Calculated properties

crystal  space group  functional  result
RuAsP  Pmn2<sub>1</sub>, No. 31  r2SCAN  E<sub>form</sub> -0.6 eV atom⁻¹
LuZn3GaO6  R3m  r2SCAN  mean Lu Bader volume 11.7 Å3; mean Zn Bader volume 10.5 Å3; mean Ga Bader volume 8.0 Å3; mean O Bader volume 13.4 Å3
CuCrW<sub>2</sub>O<sub>8</sub>  C2/c, No. 15  r²SCAN+U  Cr quadrupolar coupling constant C<sub>Q</sub> (absolute value) 2.98 MHz; max. NQR freq. (Cr) 1.52 MHz; tungsten electric field gradient (V<sub>zz</sub>) 19.8 ×10²¹ V/m²; EFG asymmetry parameter η at the W site 0.26
TlHgIrCl6  P312  r²SCAN shifted to the HSE06 gap with spin–orbit coupling  RI (long-wavelength limit) 2.04; optical permittivity ε<sub>opt</sub> 4.18; n at 589 nm 2.14; optical birefringence (λ → ∞) 0.068; refractive-index anisotropy at 589 nm 0.094; lowest photon energy with direct absorption coefficient α<sub>dir</sub> ≥ 1 μm⁻¹ 2.99 eV